compound & case & method & remark & quadrupole coupling C_Q of ¹¹⁵In [MHz] \\
\hline
a-InGaZnO$_4$ & In atom (bonded to 6 O at 2.12 to 2.28 Å), melt-quench model no. 5, without defects & LAK on r2SCAN geometries & such values missed their lab check, which had only other elements; a learned potential made the glass & 144 \\